[G0W0@ωB97X-D3(BJ)//ωB97X-D3(BJ)] gaseous Al(CF3)3, name: tris(trifluoromethyl)aluminium (remark: not checked against measurements): binding energy of occupied level 2 (counted from the highest, with levels of like energy grouped) = 14.6 eV, binding energy of occupied level 3 (counted from the highest, with levels of like energy grouped) = 15.6 eV, binding energy of occupied level 4 (counted from the highest, with levels of like energy grouped) = 16.2 eV, binding energy of occupied level 5 (counted from the highest, with levels of like energy grouped) = 17.2 eV, binding energy of occupied level 6 (counted from the highest, with levels of like energy grouped) = 19.7 eV, binding energy of occupied level 7 (counted from the highest, with levels of like energy grouped) = 20.4 eV
[HSE06 on r2SCAN geometries] amorphous Ga-Zn oxide (Ga:Zn = 2:1), O atom (bonded to 2 Ga and 1 Zn at 1.84 to 1.98 Å), defect-free, quenched sample 4 (remark: such values missed their lab check; a learned potential made the glass): quadrupole coupling C_Q of ¹⁷O = -2.11 MHz
[HSE06 on r2SCAN geometries] In-Ga-Zn oxide (amorphous, 5:1:3 metal atomic ratio), O atom (bonded to 3 In; 2.94 Å from the defect) at an O vacancy with one H 2.5 Å away (charge -1; as H on metal; the missing O was bonded to 2 In, 1 Ga and 1 Zn; the metals nearest to the vacant site are In at 1.8 Å, In at 1.9 Å, In at 2.7 Å, In at 3.3 Å and Ga at 3.6 Å) (remark: such values missed their lab check; a learned potential made the glass; it may ionize in a larger cell; metals trap two of the electrons, and in HSE06 such forms are almost never as stable as charge +1): quadrupole coupling C_Q of ¹⁷O = 5.80 MHz
[r2SCAN meta-GGA] B-diniobium pentoxide (space group C2/c, #15), Ar interstitial (Ar_{i}) (remark: the guest may have taken a host atom's site): Bader charge of the Ar atom (defect charge +3) = 0.02 e, Bader charge of the Ar atom (defect charge +2) = 0.02 e
[r2SCAN meta-GGA] In-Ga-Zn oxide (amorphous, 1:4:1 metal atomic ratio), O atom (bonded to 1 In and 2 Ga; 3.78 Å from the defect) at an O vacancy (charge 0; the missing O was bonded to 3 Ga; nearest metals Ga at 1.5 Å, Ga at 1.6 Å, Ga at 2.6 Å, Ga at 3.5 Å and Zn at 3.5 Å) (remark: such values missed their lab check; a learned potential made the glass): quadrupole coupling C_Q of ¹⁷O = 5.03 MHz, field-gradient asymmetry η = 0.56
[ωB97M-V without VV10//ωB97X-D3(BJ)] gaseous As(NH2)(NHtBu)2, name: aminobis(tert-butylamino)arsine (remark: not checked against measurements): mean static electronic polarizability = 23.7 Å³
[r2SCAN meta-GGA] cubic scandium sesquioxide, Ti interstitial (Ti_{i}): Bader charge of the Ti atom (defect charge +4) = 2.23 e, Bader charge of the Ti atom (defect charge +3) = 1.95 e, Bader charge of the Ti atom (defect charge +2) = 1.60 e, Bader charge of the Ti atom (defect charge 0) = 1.23 e, Bader charge of the Ti atom (defect charge -1) = 1.00 e, Bader charge of the Ti atom (defect charge -2) = 0.84 e
[rev-vdW-DF2] CH3CH2CH2 adsorbed on Al/Cu-terminated η2-CuAl(001) (axes b < c < a) (remark: this method missed its lab check): formation energy (against CH4(g) and H2(g)) = 1.18 eV
[HSE06 hybrid DFT] near-interface V_As at the cation-terminated In0.5Ga0.5As(001)/Al2O3 interface, 7.9 Å below interface 1 on the In0.5Ga0.5As side, top Al2O3/cation-terminated In0.5Ga0.5As(001) interface (remark: one site in one model; shallow levels aren't counted): stable charge across the gap of In0.5Ga0.5As = 1 e
[r2SCAN meta-GGA] amorphous In-Ga-Zn oxide (In:Ga:Zn = 3:2:1), O atom (bonded to 2 Ga and 2 Zn; 3.21 Å from the defect) at an O vacancy (charge 0; the missing O was bonded to 3 In and 1 Zn; nearest metals In at 1.9 Å, Zn at 1.9 Å, In at 2.1 Å, In at 3.2 Å and Zn at 3.5 Å) (remark: such values missed their lab check; a learned potential made the glass; it may ionize in a larger cell): quadrupole coupling C_Q of ¹⁷O = 2.99 MHz, field-gradient asymmetry η = 0.71
[r2SCAN+rVV10 on rev-vdW-DF2 geometries] uncoated RuAl(110) substrate, ordered monolayer of the carboxylic acid C12H24O2 (R-COOH → RCOO* + ½ H2, R = undecyl) (remark: not checked against measurements; r2SCAN+rVV10's magnetism here may be an artefact; a small difference, which magnifies errors): reaction energy per added molecule (on going from 3.19 to 3.99 per nm², negative if favourable) = -2.3 eV, reaction energy per added molecule (on going from 3.99 to 5.32 per nm², negative if favourable) = -2.6 eV
[RPBE//rev-vdW-DF2] reaction SiCH3* + H* → CH4* + Si* on Si-terminated HfSi(210) (axes b < c < a) (remark: a lower path, on which other bonds change too, may exist): activation barrier from the separately adsorbed reactants = 1.83 eV
[RPBE] strontium difluoride (SrF2) (space group Fm-3m, #225), CaF2-type, under pure shear stress on (001) along [110] (remark: the same calculation in r2SCAN missed its lab check; in r2SCAN an instability sets in before the peak): ideal shear strength (first peak of the true stress) = 3.59 GPa
[DFT (PBEsol)] zinc blende ZnO with S on 4.17% of the anion sites, stress-free, Zn48O46S2 cell (remark: not checked against measurements): lattice constant a = 4.579 Å
[r2SCAN meta-GGA] amorphous oxide of Ga and Zn in the atomic ratio 1:2, 12 O atoms (those within 4 Å of the defect) at an O vacancy (charge +2; the missing O was bonded to 3 Zn; nearest metals Zn at 2.1 Å, Zn at 2.7 Å, Zn at 2.7 Å, Ga at 3.2 Å and Zn at 3.3 Å) (remark: not checked against measurements; a learned potential made the glass; includes a lasting rearrangement of the glass; without the cell's charged background, about 0.2 eV higher per unit of positive charge): mean initial-state O 1s binding-energy shift (relative to the same atoms without the defect) = 0.12 eV
[PBEsol on rescaled r2SCAN geometries] Al3Ni2 (space group P-3m1, #164), C interstitial (C_{i}), lowest-energy site, diamond reference for C (remark: not checked against measurements): solution energy (without zero-point energy) = 2.88 eV